With r²SCAN+D4, we obtain for GaIn3PAs3 (space group P3m1) a formation energy of -0.36 eV per atom.

Calculations on BiSbP2Te6 (space group Cm) with PET-OMat-S (machine-learned potential) (remark: doubtful: it includes the strain energy of another functional's geometry) yield a formation energy of 0.02 eV per atom.

With LDA, we obtain for CaNiSi2 (space group Cmcm) (remark: doubtful: it includes the strain energy of another functional's geometry) a formation energy of -0.69 eV per atom.

With WC, we obtain for ZnMgGeO4 (space group Cm) a formation energy of -1.81 eV per atom.

Calculations on ZnAgAu2 (space group P4/mmm) with r2SCAN yield a formation energy of -0.16 eV per atom.

With HSE06, we obtain for Ni2SrSb2 (space group P4/nmm) (remark: doubtful: it includes the strain energy of another functional's geometry) a formation energy of -0.60 eV per atom.

Calculations on SnBa3O (space group Imma) with HSE06 yield a formation energy of -1.50 eV per atom.

With rVV10, we obtain for Hf3Ti2Se10 (space group C2/m) a formation energy of -1.19 eV per atom.

Calculations on ZrHfS2Te2 (space group Cm) with rVV10 yield a formation energy of -1.25 eV per atom.

Calculations on Ca6SeTe2S3 (space group C2) with HSE06 yield a formation energy of -2.08 eV per atom.

With r2SCAN, we obtain for Cd8SeSTe6 (space group Pm) a formation energy of -0.59 eV per atom.

Calculations on B4Te3SeS4 (space group P1) with r²SCAN+D3(BJ) yield a formation energy of -0.18 eV per atom.

With PBEsol, we obtain for InSeO3F (space group P21/m) a formation energy of -1.44 eV per atom.

With SevenNet-0 (machine-learned potential), we obtain for SnAlMn4C2 (space group P-6m2) (remark: not the ground state) a formation energy of -0.12 eV per atom.

With PET-MAD-S 1.6+D3(BJ) (machine-learned potential), we obtain for In3PAs2 (space group I-4m2) a formation energy of -0.36 eV per atom.

Calculations on Sn2ZrHf5Ge (space group Amm2) with PBEsol yield a formation energy of -0.54 eV per atom.